{"formula": "5-atom Ni cluster on the hydroxylated m-HfO₂ (1̄11) surface, with terminal and bridging OH coverages of 2.3 and 2.3 nm⁻²", "case": "lowest flat-lying form", "xc": "r2SCAN+rVV10", "shortest Ni-Ni distance in the cluster [Å]": 2.23, "minimum distance to surface O atoms [Å]": 1.89, "Bader charge transfer from the cluster to the support (positive when the cluster loses electrons) [e]": 0.45, "total Hirshfeld spin moment of the cluster [Bohr magnetons]": 4.1, "adhesion energy from a single-point free-cluster reference at the supported geometry (positive if bound) [eV]": 5.94}
{"formula": "supported Ni_4 cluster on bare TiC(100)", "case": "lowest heaped or upright form", "xc": "r2SCAN+rVV10", "shortest Ni-Ni distance in the cluster [Å]": 2.28, "minimum distance to surface C atoms [Å]": 1.86, "Bader charge transfer from the cluster to the support (positive when the cluster loses electrons) [e]": 0.19, "total Hirshfeld spin moment of the cluster [Bohr magnetons]": 2.5, "adhesion energy from a single-point free-cluster reference at the supported geometry (positive if bound) [eV]": 7.38}
{"formula": "a 4-atom Ni cluster on W(110), with half a layer of O in threefold hollows (2×1)", "case": "lowest heaped or upright form", "xc": "r2SCAN+rVV10", "shortest Ni-Ni distance in the cluster [Å]": 2.23, "minimum distance to surface O atoms [Å]": 1.89, "Bader charge transfer from the cluster to the support (positive when the cluster loses electrons) [e]": 0.23, "total Hirshfeld spin moment of the cluster [Bohr magnetons]": 2.7, "adhesion energy from a single-point free-cluster reference at the supported geometry (positive if bound) [eV]": 7.62}